Calculations on an O atom (bonded to 1 In, 1 Ga and 1 Zn; 2.23 Å from the defect) at interstitial H (charge +1; as a hydroxyl; nearest metals Zn at 2.4 Å, Ga at 2.5 Å, In at 2.8 Å, In at 2.9 Å and Zn at 2.9 Å) in InGaZnO4 (amorphous) with LAK on r²SCAN geometries (remark: such values missed their lab check; a learned potential made the glass; includes a lasting rearrangement of the glass) yield a ¹⁷O quadrupolar coupling constant C_Q of 4.87 MHz.